compound, symmetry, functional, result
monoclinic C8H14O10S2, P2_1, r2SCAN+rVV10, distance to the next valence band 0.09 eV
hexagonal Mo4ZnAlC2, P-6m2, r2SCAN, quadrupole coupling size (Al) 13.8 MHz; highest NQR line (Al) 4.15 MHz; field gradient Vzz (C) -0.02 ×10²¹ V/m²
triclinic C9H8O4S, P-1, r2SCAN+rVV10, calculated band gap 2.6 eV
orthorhombic MgHg2Te3, Cmc2_1, r2SCAN+rVV10, gap slope with pressure 78.1 meV/GPa; calculated gap slope with log volume -3.21 eV; calculated least direct gap slope with log volume -3.21 eV; hydrostatic bulk modulus 41.0 GPa
Na3PS4, I-43m, r2SCAN, gap slope with pressure -59.8 meV/GPa; calculated gap slope with log volume 1.60 eV; calculated least direct gap slope with log volume 1.60 eV; hydrostatic bulk modulus 26.8 GPa
orthorhombic LaY2Sn7, Cmmm, r2SCAN, volume 27 Å³ per atom
tetragonal Sc2NiPt3Si4, P-4m2, r2SCAN, quadrupole coupling size (Ni) 14.0 MHz; highest NQR line (Ni) 7.02 MHz
monoclinic C2H12Fe2N2O10P2, P2_1/c, r2SCAN+U+rVV10, hole mass (along b) 4.5 m_e; hole mass (at 20° from the normal to the bc plane) 12 m_e; hole mass (at 20° from c) 27 m_e